With HSE06 hybrid DFT, we obtain for InGa3P2As2 (Cm) a cell volume per atom of 22.8 Å^3/atom.
With HSE12s, we obtain for the (010) surface of monoclinic InGaNAs (Cm) (d_slab = 5.5 Å) a computed band gap of 1.04 eV.
With DFT (PBEsol), we obtain for tetragonal Mg2Hf2CuAgZn2 (P-4m2) an energy relative to the composition-weighted average of MgHfCuZn and MgHfAgZn in their F-43m forms of 0.285 meV atom⁻¹.
With DFT-LDA, we obtain for a neutral magnesium-on-lanthanum antisite defect in hexagonal CaMg6La (P-6m2) (relative to the pure elements, supercell of 48 atoms) (remark: doubtful: it includes the strain energy of another functional's geometry) a ΔEf of 0.85 eV.
With HSE06 hybrid DFT, we obtain for a neutral O interstitial in La8SiBi5 (I-4) (28-atom cell) a density of states N(E) averaged over approximately EF ± 0.4 eV of 0.670 states/eV per atom.
With r2SCAN meta-GGA, we obtain for the (10-10) surface of Rb3K2AgSb2 (R-3m) (8.7 Å film) a surface energy per unit area of 0.38 J m-2.
With MACE-MPA-0 (machine-learned potential), we obtain for the (10-10) surface of Nb3V3Pt2 (R32) (4.0 Å film) a surface energy per unit area of 2.34 J m-2.
With r2SCAN+SOC, we obtain for the (101) surface of tetragonal VPt3Zn2 (P4/mmm) (d_slab = 10.7 Å) a computed band gap of 0.00 eV.
With r2SCAN+SOC, we obtain for Sr5Ag2In (Fmmm) a density of states N(E) averaged over approximately EF ± 0.4 eV of 0.731 states/eV per atom.
Calculations on an iodine substitutional on sulfur (3-fold site) in monoclinic AgPbAsS3 (P21/c) (1 of 12 replaced) with r2SCAN+rVV10 yield a computed energy gap between occupied and unoccupied states of 0.000 eV.
With HSE06 hybrid DFT, we obtain for a chlorine substitutional on nitrogen (6-fold site) in rhombohedral Ca3Ta3WN8 (R-3m) (1 of 16 replaced) an energy of substitution of 3.46 eV.
Calculations on a neutral lanthanum-on-yttrium antisite defect in tetragonal LaYPd5Ga2 (P4/mmm) (36 atoms per supercell) with r2SCAN meta-GGA yield a mean outward relaxation of the nearest neighbours around the defect of 0.024 Å and a displacement d_max of the most displaced host atom of 0.027 Å.
Calculations on a bismuth substitutional on cadmium in tetragonal Mg2CdZnS4 (I-42m) (1 of 4 replaced) with r2SCAN meta-GGA yield an energy of substitution of 3.07 eV.
Calculations on the (10-10) surface of D019 Ni3In (d_slab = 9.1 Å) with HSE06 hybrid DFT (remark: doubtful) yield a work function φ of 4.29 eV.
With HSE06 hybrid DFT, we obtain for the (001) surface of tetragonal TlIO4 (I41/a) (d_slab = 12.6 Å) an electron affinity χ of 4.46 eV.
Calculations on an indium substitutional on aluminum (6-fold site) in mullite-type Bi2Al4O9 (1 of 8 replaced) with DFT-LDA (remark: doubtful: it includes the strain energy of another functional's geometry) yield an energy of substitution of 4.75 eV.
Calculations on a sodium substitutional on zirconium in rhombohedral Be17Zr2 (R-3m) (1 of 4 replaced) with r2SCAN meta-GGA yield a density of states N(E) averaged over approximately EF ± 0.4 eV of 0.167 states/eV per atom.
Calculations on a neutral scandium monovacancy in trigonal Sc3CuZn3Si2 (P31m) (27 atoms per supercell) with r2SCAN meta-GGA yield a density of states N(E) averaged over approximately EF ± 0.4 eV of 0.341 states/eV per atom.
Calculations on the (001) surface of NiVO4 (C2/m) (12.0 Å film) with HSE06 hybrid DFT yield a net magnetization of 0.17 μ_B/atom.
Calculations on K substituting for Sr (next to 4 Rh and 4 Si) in Sr2Rh2GeSi (P4mm) (1 in 8) with HSE06 hybrid DFT yield a density of states N(E) averaged over approximately EF ± 0.4 eV of 0.432 states/eV per atom.
With PBEsol+DMFT, we obtain for orthorhombic Fe5CoPd2Pt2 (Pmm2) a highest long-lived on-site d-electron moment in the paramagnetic (PM) phase of 2.735 μB and a highest instantaneous on-site magnetic moment of the d electrons of 2.902 μB.
Calculations on monoclinic Hf2TaW3Sn2 (Cm) with r2SCAN meta-GGA (remark: doubtful: it includes the strain energy of another functional's geometry) yield an energy relative to the composition-weighted average of HfW2Sn and HfTa2Sn in their P21/m forms of -19.48 meV atom⁻¹.
Calculations on an indium substitutional on gallium in tetragonal Sc2ZnGa (P4/mmm) (1 of 8 replaced) with HSE06 hybrid DFT yield an energy of substitution of 0.45 eV.
Calculations on tetragonal BaMnFeAs2 (I-4m2) with HSE03 yield a net magnetization of 1.40 μ_B/atom.